- ordered Zr0.25Ti0.75N in I4/mmm, (100) surface, 6.5 Å film: DFT (PBEsol) D(E) averaged from about 0.2 eV below to about 0.2 eV above EF 0.385 states/eV per atom
- Sc2Te3 in C2/m, (010) surface, 12.2 Å film: HSEsol (remark: doubtful: it includes the strain energy of another functional's geometry) surface energy 0.39 J/m2
- HfZrIr3W in R3m: MACE-MPA-0 (machine-learned potential) Debye temperature from elastic constants 318.6 K
- TaNb7As3P5 in C2, neutral Nb vacancy (site 1 of 4), 32-atom cell, from the pure elements: r2SCAN meta-GGA formation energy 4.29 eV
- WRu12 in Im-3, (001) surface, 10.7 Å film: PET-OMat-S (machine-learned potential) surface energy 2.69 J/m2
- EuHg in Pm-3m, (110) surface, 13.4 Å film: HSE06 hybrid DFT (remark: doubtful: it includes the strain energy of another functional's geometry) surface energy 0.56 J/m2
- LiNbO3-type ZnTiO3, Ca_Ti center, 1 in 8: r2SCAN meta-GGA lattice parameter a 5.114 Å, unit cell dimension c 13.96 Å, mean dopant-site bond length (CN = 3) 2.189 Å, relative variation of the volume per atom 2.794 %
- CaMn2As2 in P-3m1, Bi_As center, 1 in 12: HISS calculated widest band gap in the vicinity of the Fermi level 1.286 eV, calculated electronic gap between occupied and empty levels 1.286 eV, net spin magnetisation per cell 0.000 μB, maximum local spin moment 4.583 μB
- PdAu4Ag3, (100) thin film, about 10 Å thick ({110} on the underlying tetragonal axes), with Cu for the outermost Ag: r2SCAN meta-GGA WF 4.91 eV
- B4TeSe3S4 in P1: rVV10 directionally averaged hole effective mass (harmonic mean) 0.649 m_0
- InGa3N2As2 in P3m1, (11-20) surface, 3.6 Å film: TM E_vac − E_CBM 3.49 eV
- TaCu2Al in P4mm, (110) surface, 6.0 Å film: r2SCAN meta-GGA ⟨dNN⟩ 2.517 Å, slab thickness between the outermost nuclei 4.255 Å, shortest interatomic distance 2.438 Å